Computed values

At the r2SCAN molecular dynamics level, one impact of a neutral 25 eV Ar atom on initially bare Cu(111), after adding 9.1 Cl per nm² (incident along the normal, on a line that passes 0.30 Å from Cu 0.5 Å below the top and 1.30 Å from Cu 2.5 Å below the top, slab at 0 K) (remark: one trajectory, not a mean) shows a final KE of the retained atoms (t = 202 fs) of 5.84 eV, a ΔPE at the last time step (202 fs) of 8.53 eV and an energy lost to the surrounding solid (modeled as damping) by the end of the simulation at 202 fs of 7.81 eV. At the r2SCAN molecular dynamics level, one impact of a neutral 8 eV He atom on clean W(100) surface (incident along the normal, on a line that passes 0.46 Å from W at the top and 1.80 Å from W 1.5 Å below the top, slab at 0 K) (remark: one trajectory, not a mean) shows a final KE of the retained atoms (t = 95 fs) of 0.16 eV, a ΔPE at the last time step (95 fs) of 0.32 eV and an energy lost to the surrounding solid (modeled as damping) by the end of the simulation at 95 fs of 0.01 eV. According to r2SCAN molecular dynamics, one impact of a neutral 50 eV Ar atom on non-crystalline SiO2 having 1.4 free OH groups per nm² of surface (incident at 30° from the normal, on a line that passes 1.84 Å from O 1.0 Å below the top and 1.53 Å from O 2.8 Å below the top, slab at 0 K) (remark: the slab is thin for this impact; one trajectory, not a mean; a learned potential made the glass) has a final KE of the retained atoms (t = 195 fs) of 7.44 eV, a ΔPE at the last time step (195 fs) of 6.24 eV and an energy lost to the surrounding solid (modeled as damping) by the end of the simulation at 195 fs of 26.84 eV.